Calculated properties

Al4Sb3Bi (space group P-4m2, no. 115) by PBE+D4 -> elastic constant C13 37.96 GPa, elastic constant C33 76.86 GPa, elastic constant C44 37.01 GPa, Hill-averaged Poisson ratio 0.262, longitudinal sound speed in the polycrystalline material 4.371 km s⁻¹, aggregate shear-wave velocity VS 2.484 km s⁻¹
LiNbO3-type MgTiO3 by r2SCAN+rVV10 -> elastic constant C13 102.8 GPa, elastic constant C33 287.6 GPa, elastic constant C44 81.90 GPa, Hill-averaged Poisson ratio 0.282, longitudinal sound speed in the polycrystalline material 8.792 km s⁻¹, aggregate shear-wave velocity VS 4.843 km s⁻¹; vs observed: MgTiO3 (ilmenite structure, R-3): longitudinal speed of sound = 8.38 km/s (polycrystal), transverse speed of sound = 4.49 km/s (polycrystal)
Al4TeSeS2 (space group P3m1) by rVV10 -> elastic constant C13 12.07 GPa, elastic constant C33 37.46 GPa, elastic constant C44 8.43 GPa, Hill-averaged Poisson ratio 0.266
1T-TiSSe by rev-vdW-DF2 -> elastic constant C13 12.47 GPa, elastic constant C33 44.54 GPa, elastic constant C44 15.31 GPa, Hill-averaged Poisson ratio 0.214
hcp Al by DFT (PBE) -> elastic constant C13 53.83 GPa, elastic constant C33 103.7 GPa, elastic constant C44 8.90 GPa, Hill-averaged Poisson ratio 0.389, longitudinal sound speed in the polycrystalline material 6.062 km s⁻¹, aggregate shear-wave velocity VS 2.587 km s⁻¹; vs observed: Al (Fm-3m): longitudinal speed of sound = 6.32 km/s (at 5 MHz); Al (fcc, Fm-3m): Poisson's ratio = 0.345; Al (phase not stated): transverse speed of sound = 3.04 km/s (rolled, isotropic)
WCo2Al (space group P4/mmm, no. 123) by DFT (PBE) -> elastic constant C13 155.3 GPa, elastic constant C33 338.4 GPa, elastic constant C44 171.7 GPa, Hill-averaged Poisson ratio 0.247, longitudinal sound speed in the polycrystalline material 6.109 km s⁻¹, aggregate shear-wave velocity VS 3.539 km s⁻¹
CsAu3O2 (space group P-3m1, no. 164) by DFT (PBEsol) -> elastic constant C13 7.12 GPa, elastic constant C33 11.54 GPa, elastic constant C44 3.00 GPa, Hill-averaged Poisson ratio 0.352, longitudinal sound speed in the polycrystalline material 1.464 km s⁻¹, aggregate shear-wave velocity VS 0.700 km s⁻¹
YLuO3 (space group P3m1, no. 156) by DFT (PBEsol) -> elastic constant C13 106.1 GPa, elastic constant C33 192.2 GPa, elastic constant C44 91.64 GPa, Hill-averaged Poisson ratio 0.357, longitudinal sound speed in the polycrystalline material 5.274 km s⁻¹, aggregate shear-wave velocity VS 2.486 km s⁻¹
Al3AsSb2 (space group P3m1, no. 156) by DFT (LDA) -> elastic constant C13 31.59 GPa, elastic constant C33 121.7 GPa, elastic constant C44 30.78 GPa, Hill-averaged Poisson ratio 0.260, empirical-model Hv 5.252 GPa, longitudinal sound speed in the polycrystalline material 5.051 km s⁻¹
Al3SbAs2 (space group I-4m2, no. 119) by PBE+D3(BJ) -> elastic constant C13 49.74 GPa, elastic constant C33 96.52 GPa, elastic constant C44 46.01 GPa, Hill-averaged Poisson ratio 0.270, empirical-model Hv 5.392 GPa, longitudinal sound speed in the polycrystalline material 5.366 km s⁻¹
CaAl2 (space group P6/mmm), started as P6/mmm by DFT (PBE) -> elastic constant C13 29.91 GPa, elastic constant C33 40.96 GPa, elastic constant C44 43.73 GPa, Hill-averaged Poisson ratio 0.178, longitudinal sound speed in the polycrystalline material 6.489 km s⁻¹, aggregate shear-wave velocity VS 4.061 km s⁻¹
Ba2TiRuO6 (space group P4/mmm) by DFT (PBEsol) -> elastic constant C13 108.5 GPa, elastic constant C33 326.7 GPa, elastic constant C44 108.3 GPa, highest spin magnetic moment among all atomic sites 0.172 μ_B, Hill-averaged Poisson ratio 0.263, longitudinal sound speed in the polycrystalline material 6.814 km s⁻¹